Computed values

r²SCAN+SOC predicts that a vanadium-for-Te substitution (site 2 of 2) in weberite-type Ag₂Te₂O₇ (sublattice concentration 1/8) has a density of states within about 0.4 eV of the Fermi level of 0.340 states/eV per atom. GGA-PBEsol predicts that a Cd-for-Ga substitution (Cd_Ga) (4-fold site) in Ba₆Ga₅N (R3̄c) (sublattice concentration 1/10) has a substitution energy of 0.6 eV. HISS predicts that Ti₃NiGe₂Si₂ (Pm) has a density of states within about 0.4 eV of the Fermi level of 0.373 states/eV per atom. HSE06 predicts that In substituting for Al in LaYAl2 (P4/mmm) (1 in 16) has a density of states within about 0.4 eV of the Fermi level of 0.359 states/eV per atom. HSEsol gives a (0001) film of NbAu4 (about 12 Å thick ({111} on the underlying cubic axes)) a work function of 5.0 eV. r²SCAN predicts that a (112̄0) slab of zinc(II) selenide (ZnSe) (R3m) (9.9 Å thick) has an ionization energy of 6.0 eV. As measured, ZnSe (phase not stated) has an ionisation energy of 6.82 eV (photothreshold). GGA-PBEsol predicts that K₂HSBr (010) (P2₁/m) (9.6 Å thick) has an ionization energy of 4.9 eV. optPBE-vdW gives Mg substituting for In (site 2 of 2) in Ti2In5 (P4/mbm) (1 in 20) a density of states within about 0.4 eV of the Fermi level of 0.748 states/eV per atom. MS0 gives TiVMoPt (F4̄3m) (remark: doubtful: it includes the strain energy of another functional's geometry) a formation energy of -0.6 eV/atom. vdW-DF-cx gives the (110) surface of ZrCu2In (Fm-3m) (6.7 Å film) a density of states within about 0.2 eV of the Fermi level of 0.644 states/eV per atom. HSE06 gives Cs₂NH₅ (010) (Cm) (4.4 Å thick) a calculated smallest direct gap of 3.261 eV. r²SCAN+D3(BJ) gives a two-dimensional crystal of La₂PbI₂ (P3̄m1) (2-layer-thick film) a cleavage energy of 0.2 J/m2. LDA gives NbPtSi (010) (Pnma) (9.5 Å thick) (remark: doubtful: it includes the strain energy of another functional's geometry) a surface energy of 2.7 J/m2. GGA-PBEsol predicts that YTaN₂ (R3̄m) has a volume of 12 Å³/atom. vdW-DF-cx predicts that a Pb-for-vanadium substitution (Pb_V) in rutile vanadium(IV) oxide (P4₂/mnm) (sublattice concentration 1/8) has a density of states within about 0.4 eV of the Fermi level of 0.477 states/eV per atom, a spin polarisation near the Fermi level of 69.54 %, a net spin moment of the cell of 6.731 μB and a largest spin moment on one atom of 1.080 μB. HSE06 gives Mn₄AlC₂As (112̄0) (P6̄m2) (4.4 Å thick) a net magnetic moment of 1.5 μB/atom. LDA predicts that Na₂MgSnSe₄ (100) (I4̄) (6.9 Å thick) (remark: doubtful: it includes the strain energy of another functional's geometry) has a surface energy of 0.4 J/m2. vdW-DF-C09 predicts that neutral antisite Ga on the Ir sublattice (Ga_Ir) in Zr₃Ir₂NiZn₂Ga (Cm) (cell size N_atoms = 27) has a density of states within about 0.4 eV of the Fermi level of 0.577 states/eV per atom. PBEsol+DMFT predicts that the (010) surface of CaCoTeO5 (C2/c) (9.2 Å film) has a calculated band gap of 2.6 eV. LDA gives a two-dimensional crystal of GeSeTe (C2/m) (2-layer-thick film) a density of states within about 0.2 eV of the Fermi level of 0.432 states/eV per atom. MS1 gives a neutral P vacancy (V_P) (site 1 of 6) in In₃Al₅P₆Sb₂ (Cm) (48-atom host supercell, chemical potentials taken from the elemental phases) (remark: doubtful: it includes the strain energy of another functional's geometry) a formation energy of 4.5 eV. r²SCAN predicts that a (112̄0) slab of Ta₃TiC₄ (thickness ≈ 8 Å, indexed as {110} in the underlying cubic cell, W substituted for the outermost Ta) has a density of states within about 0.2 eV of the Fermi level of 0.434 states/eV per atom. GGA-PBEsol gives Y₅Sc₄Rh₄ (101) (I4/m) (11.8 Å thick) a work function of 3.1 eV. r²SCAN+D3(BJ) predicts that SrCuO₄ (001) (P1̄) (18.4 Å thick) has a surface energy of 0.8 J/m2. PET-OMat-S (machine-learned potential) predicts that Na₂ZnPH (P2₁/m) has a volume of 17 Å³/atom. PET-MAD-S 1.6 (machine-learned potential) gives Ag₂ZnTiSe₄ (C2) a volume of 25 Å³/atom. MS-B86bl predicts that a neutral Ir vacancy in IrNi5 (Amm2) (36-atom cell) has a density of states within about 0.4 eV of the Fermi level of 1.253 states/eV per atom, a spin polarisation near the Fermi level of -50.02 %, a net spin moment of the cell of 23.8 μB and a largest spin moment on one atom of 0.888 μB. optPBE-vdW predicts that TiCoGe₂ (P4/nmm) (remark: doubtful: it includes the strain energy of another functional's geometry) has a formation energy of -0.4 eV/atom. r²SCAN predicts that Sc₂PtRh₇In₆ (Pm) has an energy of mixing from ScRh4In3 and ScPt4In3 in the R-3m structure of 6.389 meV/atom. GGA-PBEsol gives a neutral N vacancy (V_N) (next to 3 Hf and 3 Sc) in Sc₂InHf₂N₅ (C2/m) (cell size N_atoms = 30) a mean outward shift of the defect site's first shell of neighbours of 0.073 Å and a largest shift of a host atom of 0.090 Å. EAM (force field) predicts that FePtPdNi (R3m) has a bulk modulus of 183 GPa. r²SCAN gives a neutral N interstitial in PdCu3 (P63/mmc) (24-atom cell, Pd-rich) (remark: doubtful) a formation energy of 1.4 eV.